Pb3Sn2HgTe6 [C2/m] by GGA-PBEsol -> Debye temperature from elastic constants 161.5 K
α-Ti [P6_3/mmc], +0.5% [11-20] uniaxial strain by GGA-PBEsol -> density of states within about 0.2 eV of the Fermi energy 1.131 states/eV per atom, mean magnitude of the group velocity on the Fermi surface 2.689 10⁵ m/s, strain energy 0.210 meV per atom, stress along the uniaxial loading direction (positive for tension) 0.682 GPa
MoCo3Si4 [R3] by PET-OMat-S (machine-learned potential) -> E_f -0.43 eV per atom
BaLaZn2Si2 [P-3m1], (0001) in-plane biaxial strain of -1% by GGA-PBEsol (remark: without LO-TO splitting) -> maximum zone-center phonon frequency (no LO-TO splitting) 320 cm^-1
CdPb2Zn2Se5 [R3m] by r²SCAN -> volumetric mass density 5.890 g cm⁻³, avg. NN distance rNN 2.615 Å, length of lattice vector a 4.163 Å, unit cell dimension c 59.31 Å, mean bond length between the Pb site and its 4 nearest neighbours 2.961 Å
LiCuGa2Se4 [I-42m] by BEEF-vdW -> hole eff. mass (directional harmonic avg.) 0.353 mₑ
TaV3O10 [P1] by HSE -> computed band gap Eg 3.32 eV
Al3BP4 [P-4m2] by r²SCAN -> E_f -0.49 eV per atom
CaMgTe2 [R-3m] by GGA-PBEsol -> bulk modulus K 45 GPa
Nb8Cu [I4/mmm] by GGA-PBEsol -> elastic stiffness c33 255.5 GPa, elastic stiffness c44 44.72 GPa, Voigt-Reuss-Hill Poisson ratio ν_VRH 0.407, longitudinal sound speed in the polycrystalline material 5.115 km/s, isotropic aggregate VS 2.024 km/s, Debye temperature from elastic constants 265.9 K
Cs2Ag2TiS4 [C222] by LDA (remark: without LO-TO splitting) -> maximum zone-center phonon frequency (no LO-TO splitting) 420 cm^-1
CuHg2GaTe2S2 [C2] by LAK (remark: doubtful: it includes the strain energy of another functional's geometry) -> mixing enthalpy with respect to I-42m CuHg2GaTe4 and I-42m CuHg2GaS4 21.48 meV per atom
Zr4CN [Cmmm] by HSE -> computed band gap Eg 0.00 eV
NiAg5 [Cmmm], (001) in-plane biaxial strain of -0.75% by GGA-PBEsol (remark: without LO-TO splitting) -> maximum zone-center phonon frequency (no LO-TO splitting) 194 cm^-1
Y5Ag [P4/mmm] by GGA-PBEsol -> lowest q = 0 optical phonon frequency ν_opt (minus sign if imaginary) 59.21 cm^-1, ab-plane electron-phonon resistivity at 300 K 45.96 μΩ-cm, ρph(300 K) along c 125.5 μΩ-cm, electron-phonon coupling parameter 0.590, electron mean free path λ (300 K) 2.671 nm
B5N2P2Sb [R3m] by PET-OMat-S (machine-learned potential) -> shear modulus (VRH average) 43.62 GPa, Young's modulus (Voigt–Reuss–Hill average) 119.8 GPa, elastic stiffness c11 180.2 GPa, elastic stiffness c12 154.4 GPa, elastic stiffness c13 98.20 GPa, elastic stiffness c33 374.6 GPa
Ca2Co3Au [R-3m] by r2SCAN+rVV10 -> net spin moment 0.65 μB/atom
L10 NiPd [P4/mmm] by PBEsol+DMFT -> largest persistent d-electron local moment in the paramagnet 0.656 μ_B, largest instantaneous d-shell magnetic moment 1.058 μ_B, ratio of the quasiparticle effective mass to the band mass 2.687
Pb2Zn3STe4 [R3m] by r²SCAN -> computed band gap Eg 0.48 eV
Fr5CuO2Po [P4/mmm], +1.5% [110] uniaxial strain by HSE -> computed band gap Eg 1.30 eV
Fe2Pt [Cmmm], using the Fe2Co cell parameters by EAM (force field) -> lowest q = 0 optical phonon frequency ν_opt (minus sign if imaginary) 77.09 cm^-1
CuAlSn2O6 [R3], at 8 GPa by r²SCAN -> lowest q = 0 optical phonon frequency ν_opt (minus sign if imaginary) 103.7 cm^-1
Li5HF4 [R-3m], (0001) in-plane biaxial strain of +2% by GGA-PBEsol (remark: without LO-TO splitting) -> maximum zone-center phonon frequency (no LO-TO splitting) 1056 cm^-1
LaAu2AgAl2 [P-3m1] by GGA-PBEsol -> in-plane ρλ product 10.89 10⁻¹⁶ Ω m², ρλ figure of merit for c-axis transport 21.16 10⁻¹⁶ Ω m², Voigt-Reuss-Hill Poisson ratio ν_VRH 0.315, longitudinal sound speed in the polycrystalline material 4.023 km/s, isotropic aggregate VS 2.090 km/s, Debye temperature from elastic constants 256.7 K
Cu2ZrP2 [P-3m1] by PET-OMat-S (machine-learned potential) -> lowest q = 0 optical phonon frequency ν_opt (minus sign if imaginary) 105.5 cm^-1
YRu2RhB2 [Cmmm] by PET-OMat-S (machine-learned potential) -> V/N 13.2 A^3/atom
GaSeH [P1] by PBEsol+D3 -> V/N 19.7 A^3/atom
NiS [R-3m] by r2SCAN+rVV10 -> volumetric mass density 4.803 g cm⁻³, avg. NN distance rNN 2.177 Å, length of lattice vector a 3.551 Å, unit cell dimension c 17.24 Å, mean bond length between the S site and its 4 nearest neighbours 2.188 Å [experiment: NiS (phase not stated): density = 5.5 g/cm³ (298 K, hexagonal)]
TaW2MoP4 [P3m1] by GGA-PBEsol -> E_f -0.69 eV per atom
CsYIn2I4Br2 [P1] by LDA -> V/N 41.1 A^3/atom
AgIn4AlSe8 [P-42m] by DD-r2SCANH -> computed band gap Eg 1.66 eV
InGa3Sb2As2 [R3m] by GGA-PBEsol -> elastic stiffness c33 112.5 GPa, elastic stiffness c44 27.45 GPa, Voigt-Reuss-Hill Poisson ratio ν_VRH 0.265, Vickers hardness predicted by an empirical model 4.684 GPa, longitudinal sound speed in the polycrystalline material 4.195 km/s, isotropic aggregate VS 2.371 km/s